* gaseous AlEtCl, name: chloro(ethyl)aluminium: binary-encounter-Bethe (BEB) theory on G0W0 levels//ωB97X-D3(BJ) (remark: this method missed its lab check) peak electron-impact total ionization cross section (TICS) 13.1 Å²
* elementary step COOH* + * → COH* + O* on Ir(100): harmonic transition-state theory on rev-vdW-DF2 (remark: this method missed its lab check on barriers) log₁₀ of the forward rate constant kf (s⁻¹) at 200 °C 4.6, log₁₀ of the forward rate constant kf (s⁻¹) at 300 °C 6.0, log₁₀ of the forward rate constant kf (s⁻¹) at 400 °C 7.0, log₁₀(k_−1/s⁻¹), reverse step, per site with θ = 1 for each reacting adsorbate, T = 300 °C 6.6
* dangling bond on a silicon atom with two Si and one O nearest neighbors, in the vicinity of the HfO₂/Si(001) interface, 0.4 Å into the Si from interface 1, the upper (001) face of Si against HfO2, total charge -1, reaction: Si-H → H in one of that atom's back bonds: HISS + transition-state theory with a kT/h prefactor (remark: one path at one site in one model; a carrier stays in the bands, so the reacting atoms have another charge; the same calculation in HSE06 missed its lab check) base-10 logarithm of the zero-point-corrected forward rate in s⁻¹ at 125 °C -13.6, base-10 logarithm of the zero-point-corrected forward rate in s⁻¹ at 400 °C -2.5
* Mo((CH3)3CN)2Cl2 adsorbed on Mo(110) precovered with 11.4 H per nm², 1.75 nm² cell: r2SCAN+rVV10//rev-vdW-DF2 (remark: the same calculation in rev-vdW-DF2 missed its lab check on clean surfaces; an adsorbed state may be short-lived; it may split as it lands) coverage-induced change in adsorption energy from the clean surface (positive if weaker) 1.31 eV
* α-Al2O3 in R-3c, Mg on Al's site next to Y on Al's site, charge +1, spin 1, about C1 symmetry, nucleus: Mg with 5 O at 1.88 to 2.41 Å, part of the defect, 2.51 Å from the atom with the most spin: PBEsol on HSE06 geometries (remark: the isotropic part lacks core polarization) isotropic hyperfine constant a(²⁵Mg) 1.25 MHz, anisotropic ²⁵Mg hyperfine coupling constant b (A∥ = a + 2b) -0.09 MHz
* amorphous oxide of Ga and Zn in the atomic ratio 5:1, Ga atom (neighbours O at 1.86, 1.89 and 1.95 Å; nearest metal Ga at 3.07 Å; 1.87 Å from the defect) with the most spin in its sphere at an O vacancy (charge +1; the missing O was bonded to 3 Ga; nearest metals Ga at 1.9 Å, Ga at 2.1 Å, Ga at 2.9 Å, Ga at 3.0 Å and Zn at 3.5 Å): LAK on r2SCAN geometries (remark: not checked against measurements; a learned potential made the glass; the isotropic part lacks core polarization; this form is never the stable one in HSE06) ⁶⁹Ga isotropic hyperfine coupling constant 2685 MHz, smallest-magnitude principal component of the ⁶⁹Ga HFC tensor 2612 MHz, ⁶⁹Ga hyperfine tensor eigenvalue of second-largest magnitude 2614 MHz, largest-magnitude ⁶⁹Ga A-tensor principal component 2827 MHz
* HCOOH adsorbed on bare hexagonal La2O3(0001), coverage 0.83 per nm², intact: r2SCAN+rVV10 (remark: at best metastable, as a reacted form is lower in r2SCAN+rVV10; a bond of the surface opens) Bader net charge on the adsorbed molecule or its fragments -0.24 e, vacuum-level change caused by the adsorbate -0.07 eV
* O vacancy with added 2 H near the interface of amorphous Al2O3 on SnO(001), within non-crystalline Al₂O₃, 1.1 Å from interface no. 1: r2SCAN+rVV10 (remark: one site in one model; shallow levels aren't counted) defect charge q stable over the whole SnO bandgap 0.00 e
* β-ZrF₄(1̄11) surface, ligand transfer F* + B(CH3)3 → CH3* + BF(CH3)2, which hands CH3 to a top Zr atom (originally bonded to 6 F), lateral cell area of 1.80 nm²: rev-vdW-DF2//r2SCAN+rVV10 (remark: not checked against measurements) adsorption energy before reaction (negative if bound) -0.26 eV, reaction energy at infinite separation of both reactants and products 0.89 eV, E(adsorbed products) − E(separated reactants) 0.58 eV, product desorption energy 0.31 eV
* N penetration into γ-TiAl through its Al-terminated (110) surface, indices of the four-atom cell, the most weakly bound atom of an adsorbed layer of 4.4 N atoms/nm² (3 per cell), with the others left on the surface, from its most stable site on the surface to that up to 2.15 Å deep: r2SCAN+rVV10 + harmonic transition-state theory on rescaled rev-vdW-DF2 geometries and vibrations (remark: not checked against measurements; the slab may have a lower magnetic state; the shallow and deep sites lie at nearly one depth) common logarithm of the first-order rate constant (s⁻¹) at 200 °C 4.2, common logarithm of the first-order rate constant (s⁻¹) at 300 °C 5.8, common logarithm of the first-order rate constant (s⁻¹) at 400 °C 6.9
* MoN in Pnma, dissolved Rh, rich limits set by the pure elements or spontaneous vacancies, ignoring other compounds: optB86b-vdW on r2SCAN geometries (remark: the same calculation in r2SCAN missed its lab check; the perfect host can distort, which makes this less sure; this route is in doubt) equilibrium activation energy Q for diffusion via Mo vacancies in the Mo-rich limit, measured from its lowest-energy site 3.64 eV, equilibrium activation energy Q for diffusion via Mo vacancies in the N-rich limit, measured from its lowest-energy site 2.57 eV
* Si(CH3)3(OCH(CH2N(CH3)2)(CH3)) adsorbed on Cu(111): rev-vdW-DF2 (remark: this method missed its lab check on binding energies) harmonic-oscillator adsorption free energy at 10 Pa, 200 °C 0.52 eV, harmonic-oscillator adsorption free energy at 10 Pa, 300 °C 0.81 eV, harmonic-oscillator adsorption free energy at 10 Pa, 400 °C 1.10 eV
* bare (101̄0) surface of GaN, ordered monolayer of the phosphonic acid C11H23O3P (R-PO(OH)2 → RPO3H* + H*, R = undec-10-enyl, H* on a surface anion), molecular coverage 2.43 nm⁻², 2 per periodic cell: r2SCAN+rVV10 on rev-vdW-DF2 geometries (remark: not checked against measurements; protons moved, so the layer isn't quite the equation's product) SAM formation energy per molecule vs the unfunctionalized surface and gas-phase precursor (negative if exothermic) -6.26 eV
* a single Ru adatom on Pt(111) under 3% of biaxial tension: RPBE (remark: not checked against measurements) minimum activation energy for surface diffusion by hopping 0.443 eV, exchange diffusion barrier with a surface atom 0.568 eV
* rhombohedral LaAlO₃, Cr dopant on an Al site (CrAl), lowest-energy structure taken separately for each charge: DFT-r2SCAN (remark: rough, as the host's stress is far from linear; not checked against measurements) pressure coefficient of ε(+2/+1) − EV 3 meV/GPa, pressure coefficient of the depth of the (+2/+1) charge transition level below the conduction band edge -9 meV/GPa
* the reaction NiCp2* → Ni(Cp)* + (Cp)* on Ni/Si-terminated NiSi(111) precovered with 2.6 H per nm², 1.54 nm² cell: harmonic transition-state theory on RPBE//rev-vdW-DF2 (remark: DFT didn't follow the whole path; may be too fast, as any rise to the separated fragments isn't counted) log₁₀ of the forward rate constant kf (s⁻¹) at 200 °C -2.3, log₁₀ of the forward rate constant kf (s⁻¹) at 300 °C 0.5, log₁₀ of the forward rate constant kf (s⁻¹) at 400 °C 2.5
* interstitial H near the interfaces of the Hf₀.₅Zr₀.₅O₂/SiO₂/Si(001) structure, interface 2, first SiO₂/Hf₀.₅Zr₀.₅O₂ contact, site 0.7 Å inside a-SiO₂, coordinated by 1 O at q = +1, by 1 Hf at q = -1: TASK (remark: one site in one model; one charge is only metastable; the H stays a proton, with its electrons on the stack's own atoms; its depth differs with its charge; the same calculation in HSE06 missed its lab check) ε(0/-1) − E_VBM, Si -2.20 eV
* B out-diffusion at the Ru(101̄0) surface, 1.4 B atoms/nm², from the lowest-energy site at a depth of 2.15–4.3 Å to the lowest-energy site within 2.15 Å below the surface: BEEF-vdW + harmonic transition-state theory on rescaled rev-vdW-DF2 geometries and vibrations (remark: not checked against measurements) common logarithm of the first-order rate constant (s⁻¹) at 200 °C -6.5, common logarithm of the first-order rate constant (s⁻¹) at 300 °C -3.0, common logarithm of the first-order rate constant (s⁻¹) at 400 °C -0.6
* Zn in place of one N atom 2.1 Å below the TiN(100) surface: r2SCAN+rVV10 on rescaled rev-vdW-DF2 geometries (remark: the same calculation in rev-vdW-DF2 missed its lab check on pure metals) replacement energy of N by Zn, with solid Zn as the Zn source and gaseous NH₃ minus 3/2 H₂ as the N reservoir 6.53 eV, impurity segregation energy, E(this site) − E(same site type 4.3 Å deep) -0.19 eV
* Al(CH3CH(CH2)CH3)3 adsorbed on Al-terminated θ-CuAl2(001) precovered with 7.1 Cl per nm², simulation cell of 1.83 nm² in the surface plane: RPBE//rev-vdW-DF2 (remark: the same calculation in rev-vdW-DF2 missed its lab check on clean surfaces; the surface itself rearranges; it may split as it lands) ΔE_ads (negative for stable adsorption) 0.58 eV
* CaF2 in Fm-3m, Bi on Ca's site: DFT-r2SCAN closest bismuth–fluorine distance, charge state +3 2.13 Å, Δr(Bi) from the lattice site, q = +3 0.01 Å, closest bismuth–fluorine distance, charge state +2 2.24 Å, Δr(Bi) from the lattice site, q = +2 0.00 Å, closest bismuth–fluorine distance, charge state -2 2.29 Å, Δr(Bi) from the lattice site, q = -2 0.75 Å
* EtCOOH adsorbed on Si(111), with one H on each top Si atom, coverage 0.87 per nm², intact: RPBE-D3//r2SCAN+rVV10 (remark: not checked against measurements) binding energy to the surface (negative if bound) -0.25 eV
* non-crystalline La₂Si₂O₇, reaction Si-O + CH3OH → Si-OCH3 + H-O of one molecule with one Si-O bond, one reaction site chosen for a low transition state: 1.62 Å bond, attacked Si 4-fold coordinated by O, leaving O linked to 1 Si and 2 La, making angles of 85° and 125° with the bond: r2SCAN+rVV10 (remark: a learned potential made the glass; other bonds change too) change in zero-point energy on forming the prereaction complex from the gas-phase molecule and the empty glass 0.10 eV, ZPE correction to ΔE_rxn (relative to the separated gas molecule and glass) 0.07 eV
* bixbyite In₂O₃, Ir dopant on an In site (IrIn), indium site having 6 oxygen neighbours, mean distance 2.18 Å, excess of spin-up over spin-down worth 2 μB at charge +2 and 1 μB at charge +1: DFT-r2SCAN (remark: such values missed their lab check) Franck–Condon shift dFC in charge state +2, from the geometry of charge state +1 0.58 eV, Huang–Rhys factor in charge state +2, starting from the geometry of charge state +1 12, effective vibrational quantum ħΩ at charge +2 along the generalized coordinate Q between charge states +2 and +1 39 meV, Franck–Condon shift dFC in charge state +1, from the geometry of charge state +2 0.66 eV, Huang–Rhys factor in charge state +1, starting from the geometry of charge state +2 14, effective vibrational quantum ħΩ at charge +1 along the generalized coordinate Q between charge states +2 and +1 41 meV
* amorphous Ga-Zn oxide (Ga:Zn = 2:1), O vacancy holding two H (charge +1; as H2; the missing O was bonded to 2 Ga and 2 Zn; nearest metals Ga at 2.2 Å, Ga at 2.3 Å, Zn at 2.3 Å, Zn at 2.4 Å and Zn at 3.4 Å): LAK on r2SCAN geometries (remark: not checked against measurements; a learned potential made the glass; this form is never the stable one in HSE06) rms width of the whole ESR spectrum from In, Ga and H hyperfine coupling 50.7 mT, standard deviation of the complete electron paramagnetic resonance line shape from hyperfine coupling to all indium, gallium and hydrogen nuclei but the single largest contributor 5.7 mT, fractional spin participation ratio in a supercell of approximately 170 atoms 0.056
* cobalt–ligand bond scission Co(CH₃CH(CH₂)NC(CH₃)NCH(CH₃)CH₃)* → Co* + CH₃CH(CH₂)NC(CH₃)NCH(CH₃)CH₃* on Al/Co-terminated CoAl(110): rev-vdW-DF2 (remark: the program warned about an electronic state; the barrier may be far too high, as the path may not begin at the reactant's lowest pose) length of the breaking Co-N bond in the transition state 2.43 Å, modulus of the imaginary harmonic frequency of the transition structure on a rigid slab 45 1/cm, Bader charge on the adsorbate in the transition state (net) -1.27 e
* Ta₅N₆ in P6₃/mcm, O interstitial defect (Oᵢ), ground-state site, O source gas: O₂: r2SCAN+rVV10 on rescaled r2SCAN geometries (remark: not checked against measurements; the real crystal is probably full of vacancies, unlike this ideal one) dissolution energy neglecting zero-point vibrations 0.59 eV, zero-point-corrected dissolution energy (zero-point term from r²SCAN) 0.65 eV
* substitutional N on an O site near the amorphous SiO₂/amorphous InGaZnO₄ interface, at a depth of 0.3 Å in amorphous SiO₂ from interface 1, with 1 In, 1 Si and 1 Zn nearest neighbors: DFT-HSE06 (remark: one site in one model) net spin moment, q = +3 2 Bohr magnetons, nearest-neighbour distance of the N atom (N–O), q = +3 1.249 Å, atomic charge of N in the intrinsic atomic orbital basis, charge state +3 -0.02 e, largest local magnetic moment by Hirshfeld analysis, on N, charge state +3 1.25 Bohr magnetons
* OH/IrO₂(110), clean surface, undissociated, 0.83 molecules/nm²: r2SCAN+rVV10 (remark: the program warned about an electronic state; the thin slab distorts) slab deformation energy 0.22 eV, adsorbate strain energy (distortion/interaction analysis) 0.00 eV, interaction energy between the distorted adsorbate and distorted surface -3.69 eV, E_ads,nl (nonlocal dispersion part of the adsorption energy) -0.13 eV, adsorption ΔZPE 0.14 eV, ω_max of the adsorbate (harmonic) 3645 1/cm
* Cu substituting for Ni at the coincidence interface of NiAl(110) with Ta-terminated WC-type TaN(0001), one solute atom per 1.51 nm², matched at 13:20 surface cells, rotated by 16.1°, TaN strained by 1.5% and -0.6%: RPBE (remark: the same calculation in r2SCAN missed its lab check; an idealized interface, with no sites tried inside the TaN; the conductor would break within itself first) Rice-Wang change in work of separation per solute atom, solute on the NiAl fracture surface (negative if embrittling) -0.17 eV
* gaseous Ni(OMe)2, name: dimethoxonickel: G0W0@ωB97X-D3(BJ)//ωB97X-D3(BJ) (remark: not checked against measurements) negative of the energy of occupied level 13 relative to vacuum, counted from the highest, degenerate levels grouped 15.0 eV, negative of the energy of occupied level 14 relative to vacuum, counted from the highest, degenerate levels grouped 15.2 eV, negative of the energy of occupied level 15 relative to vacuum, counted from the highest, degenerate levels grouped 15.3 eV, negative of the energy of occupied level 16 relative to vacuum, counted from the highest, degenerate levels grouped 15.4 eV, negative of the energy of occupied level 17 relative to vacuum, counted from the highest, degenerate levels grouped 16.3 eV, negative of the energy of occupied level 18 relative to vacuum, counted from the highest, degenerate levels grouped 16.6 eV
* unmodified aluminum (111), ordered monolayer of the alkyne C10H18 (R-C≡CH → RCC* + ½ H2, R = octyl), molecular coverage 4.84 nm⁻², 1 per periodic cell: r2SCAN+rVV10 on rev-vdW-DF2 geometries (remark: not checked against measurements) substrate workfunction (WF) before SAM deposition 4.21 eV